Simulation summary

the gas-phase ion-pair formation e⁻ + TiCp(OH) → TiCp⁺ + OH⁻ + e⁻ by r2SCAN-D4//ωB97X-D3(BJ) (remark: not checked against measurements) → E<sub>th</sub> (thermochemical, 0 K) 9.38 eV
gas-phase dissociative electron attachment e⁻ + SiMe2(NHtBu) → SiMe(NHtBu) + CH3⁻ by B2GP-PLYP-D3(BJ)//ωB97X-D3(BJ) (remark: not checked against measurements) → E<sub>th</sub> (thermochemical, 0 K) 2.04 eV
the gas-phase dissociative electron attachment e⁻ + HfCpH2 → HfH2 + Cp⁻ by r2SCAN-D4//ωB97X-D3(BJ) (remark: not checked against measurements) → E<sub>th</sub> (thermochemical, 0 K) 3.03 eV
the gas-phase ion-pair formation e⁻ + Si(NEtMe)(OMe)2 → Si(OMe)2⁺ + NEtMe⁻ + e⁻ by PBE0-D3(BJ)//ωB97X-D3(BJ) (remark: not checked against measurements) → E<sub>th</sub> (thermochemical, 0 K) 9.88 eV
gas-phase ion-pair formation e⁻ + Fe(C4H6)(CO)3 → Fe(CO)3⁻ + 1,3-C4H6⁺ + e⁻, ligand: butadiene by ωB97M-V//ωB97X-D3(BJ) (remark: not checked against measurements; the double hybrid and the other functionals disagree; a ground state's spin is unsure) → E<sub>th</sub> (thermochemical, 0 K) 9.73 eV
dissociative electron attachment to gas-phase HfH<sub>2</sub>F<sub>2</sub> yielding H⁻ and HfHF<sub>2</sub> by ωB97M-V//ωB97X-D3(BJ) (remark: not checked against measurements) → E<sub>th</sub> (thermochemical, 0 K) 2.70 eV
the gas-phase ion-pair formation e⁻ + ZnMe(hfac) → ZnMe⁺ + hfac⁻ + e⁻, hfac: hexafluoroacetylacetonato by B2GP-PLYP-D3(BJ)//ωB97X-D3(BJ) (remark: not checked against measurements) → E<sub>th</sub> (thermochemical, 0 K) 7.70 eV
gas-phase ion-pair formation e⁻ + TaF5(NHMe2) → TaF5⁻ + HNMe2⁺ + e⁻ by r2SCAN-D4//ωB97X-D3(BJ) (remark: not checked against measurements) → E<sub>th</sub> (thermochemical, 0 K) 8.38 eV
gas-phase dissociative electron attachment e⁻ + CF2=CH → CF2 + CH⁻, parent molecule: 2,2-difluorovinyl radical by PBE0-D3(BJ)//ωB97X-D3(BJ) (remark: not checked against measurements) → E<sub>th</sub> (thermochemical, 0 K) 3.90 eV
gas-phase dissociative ionization e⁻ + Ga(C5Me5)Me2 → Ga(C5Me5)Me + CH3⁺ + 2 e⁻ by B2GP-PLYP-D3(BJ)//ωB97X-D3(BJ) (remark: not checked against measurements) → E<sub>th</sub> (thermochemical, 0 K) 12.79 eV
Li⁻ + Cl channel of DEA to gaseous LiCl by B2GP-PLYP-D3(BJ)//ωB97X-D3(BJ) (remark: not checked against measurements) → E<sub>th</sub> (thermochemical, 0 K) 4.27 eV
gas-phase dissociative electron attachment e⁻ + GaMe(OEt) → GaMe + OEt⁻ by PBE0-D3(BJ)//ωB97X-D3(BJ) (remark: not checked against measurements) → E<sub>th</sub> (thermochemical, 0 K) 0.75 eV